{"formula": "Nb2Co2GaAs", "sg": "I-42d", "case": "on the lattice of Nb2Co2GaSb", "xc": "r2SCAN", "hole effective mass mh* harmonically averaged over directions [m0]": 0.475}
{"formula": "LiGaSnSe₄", "sg": "Ama2", "xc": "PET-OMAD-S (machine-learned potential)", "G_Hill [GPa]": 13.22, "polycrystalline Young's modulus (Hill) [GPa]": 33.47, "highest phonon frequency at q = 0 for the cell used in the calculation [cm-1]": 429.6, "energy difference ΔE with respect to the I4̄ ordered configuration [meV atom⁻¹]": 60.75, "Poisson's ratio (Hill)": 0.266, "isotropic aggregate VP [km s⁻¹]": 2.942}
{"formula": "La₂Au₂CuPt₃", "sg": "Cm", "case": "+1.2% biaxial strain in the (001) plane", "xc": "PBEsol", "mean atomic volume [Å3/atom]": 19.9}
{"formula": "CaSeO4", "sg": "I41/a", "xc": "HSE06@PBE", "theoretical band gap [eV]": 5.47}